Computed values

| compound | symmetry | method | result |
|---|---|---|---|
| Au7Pd2Mg2 | Immm, orthorhombic | DFT (r2SCAN) | electrons per atom (filled shells, Pd 4d) 9.5; band centre from the Fermi level (filled shells, Pd 4d) -2.42 eV; electrons per atom (filled shells, Au 5d) 9.8; band centre from the Fermi level (filled shells, Au 5d) -4.35 eV |
| Nb3TeBr4Cl3 | P3m1 | r2SCAN+rVV10 | electrons per atom (filled shells, Br 4p) 5.3; band centre from the valence band top (filled shells, Br 4p) -3.29 eV; electrons per atom (filled shells, Cl 3p) 5.2; band centre from the valence band top (filled shells, Cl 3p) -4.76 eV |
| CaRbCsH4 | I4mm, tetragonal | DFT (r2SCAN) | electrons per atom (filled shells, Cs 5p) 6.0; band centre from the valence band top (filled shells, Cs 5p) -7.67 eV; electrons per atom (filled shells, Rb 4p) 6.0; band centre from the valence band top (filled shells, Rb 4p) -10.38 eV; electrons per atom (filled shells, H 1s) 1.6; band centre from the valence band top (filled shells, H 1s) -0.71 eV |
| GaRh5Sc4 | P4/mmm, tetragonal | DFT (r2SCAN) | electrons per atom (filled shells, Sc 3d) 1.8; band centre from the Fermi level (filled shells, Sc 3d) -2.74 eV; electrons per atom (filled shells, Rh 4d) 8.4; band centre from the Fermi level (filled shells, Rh 4d) -2.92 eV; electrons per atom (filled shells, Ga 4s) 1.1; band centre from the Fermi level (filled shells, Ga 4s) -7.62 eV |